Simulation summary

crystal	symmetry	case	theory	remark	result	lab value
Ba₂AlNbO₆	#225	-	PET-OMat-S (machine-learned potential)	-	polycrystalline Poisson's ratio ν (Hill average) 0.262; longitudinal sound velocity vl (polycrystalline) 6.691 km s⁻¹; polycrystalline shear wave velocity 3.801 km s⁻¹; θD^el 533.0 K	-
LaCuSi	#187	on the lattice of LaZnSi	HSE	-	calculated band-gap energy 0.0 eV	-
Ag₂PAsO₆	#2	-	TASK	doubtful	harmonic mean of the directional hole effective masses 2.764 m_0	-
InSe	#8	-	GW (G₀W₀@r2SCAN)	-	calculated band-gap energy 1.3 eV	InSe (phase not stated): band gap = 1.2 eV (direct, bulk)
Na₂AcLuSe₄	#10	-	HSE	without LO-TO splitting	highest-frequency Γ mode without LO–TO splitting 177 cm-1	-
RuAl3	Pm-3n	-	r²SCAN	-	room-temperature resistivity 16 micro-ohm cm	-
NaBaAgSnS4	I-4	-	rev-vdW-DF2	-	calculated band-gap energy 1.0 eV	-
NbMo₂Ru	#40	-	MS-PBEl	-	mean atomic volume 16 Å³ per atom	-
HgAl₂Se₂Te₂	#5	-	HSE	-	⟨d⟩ from the Al site to its 4 NNs 2.517 angstrom	-
Al₃PAsSb	#20	-	r²SCAN	-	calculated band-gap energy 1.6 eV	-
CoNi2IrAl4	Pmmm	-	vdW-DF-C09	-	electronic DOS in a window of about ±0.2 eV centered on the Fermi energy 0.457 states/eV per atom	-
ordered MgS₀.₂₅Se₀.₅Te₀.₂₅	#25	-	WC	-	θD^el 231.1 K	-
ordered Hf₀.₅Ti₀.₅SiS₄	#119	-2.25% uniaxial strain along [100], other dimensions held	r²SCAN	-	strain-induced change in total energy 5.049 meV/atom; uniaxial tensile stress (negative in compression) -3.725 GPa	-
CsIrS₂	#164	-	LDA	-	Hill shear modulus 46.05 GPa; VRH Young's modulus 118.0 GPa; c11 169.8 GPa; c12 63.86 GPa; c13 49.14 GPa	-
Ti₂NbAu	#123	on the lattice of Zr2NbAu	GGA-PBEsol	-	lowest optical-branch frequency at the BZ center (negative for an imaginary mode) 79.09 cm-1	-
Cu8SnSi	P4/m	-	GGA-PBEsol	-	K0 151 GPa	-